Calculated properties

[rev-vdW-DF2//r²SCAN+rVV10] hydroxylated α-cristobalite SiO2(101) with 4.9 single silanols per nm², etch step (*NH)(*O)2SiF + HF(g) + HF(g) → (*O)2SiF2···*NH2 + HF(g) (HF adding across the Si-N back bond, with a second HF as the proton's relay; NH in place of one of the site's O neighbours), 1.63 nm² cell (remark: r2SCAN+rVV10 missed its lab check on barriers): energy barrier from the adsorbed state = 0.51 eV, transition-state energy vs. reactants at infinite separation = -0.48 eV, reverse barrier height referenced to the adsorbed products = 0.28 eV
[rev-vdW-DF2//r²SCAN+rVV10] Si(100)-(2×1):F with one F per dimer atom, etch step (*Si)2(*SiF)SiF + H2O(g) → (*Si)2(*SiF)Si(OH) + HF(g) (H2O replacing F), 1.18 nm² cell (remark: r2SCAN+rVV10 missed its lab check on barriers): activation energy Ea with respect to the adsorbed reactant state = 1.03 eV, relative TS energy (separated reactants = 0) = 0.49 eV, reverse activation barrier with respect to the adsorbed final state = 0.72 eV